| crystal | functional | remark | Sb_Cu–V_Cu pair migration barrier [eV] |
|---|---|---|---|
| Sb diffusion in bulk fcc Cu | DFT-PBEsol | the same calculation in r2SCAN missed its lab check | 0.89 |